First-principles data

Crystal & Case & Method & Result \\
\hline
gaseous PbI2 & name: lead diiodide & ωB97M-V//ωB97X-D3(BJ) & Pb 6p share of the extra electron's orbital in the relaxed anion 85 %; I 5p share of the extra electron's orbital in the relaxed anion 12 %; root-mean-square radius of the extra electron's orbital in the relaxed anion 2.2 Å \\
gaseous PbBr & name: lead monobromide & ωB97M-V//ωB97X-D3(BJ) & Pb 6p share of the extra electron's orbital in the relaxed anion 94 %; Br 4p share of the extra electron's orbital in the relaxed anion 5 %; root-mean-square radius of the extra electron's orbital in the relaxed anion 2.2 Å \\
gaseous Pb(OH) & name: hydroxolead & ωB97M-V//ωB97X-D3(BJ) & Pb 6p share of the extra electron's orbital in the relaxed anion 93 %; O 2p share of the extra electron's orbital in the relaxed anion 6 %; root-mean-square radius of the extra electron's orbital in the relaxed anion 2.3 Å \\